Compound & Case & Method & Remark & ε(+1/0) − E$_{VBM}$, a-ZrO$_{2}$ [eV] & ε(0/-1) − E$_{VBM}$, a-ZrO$_{2}$ [eV] \\
\hline
H_i point defect near the interface of a-ZrO$_{2}$ on a-Al$_{2}$O$_{3}$ & amorphous Al$_{2}$O$_{3}$ layer, 1.7 Å away from interface 1, bonded to 1 oxygen when the charge is +1 and to 1 aluminum when it is -1 & TASK & one site in one model; a metastable level in HSE06; the H stays a proton, with its electrons on the stack's own atoms; the same calculation in HSE06 missed its lab check & 4.29 & 2.65 \\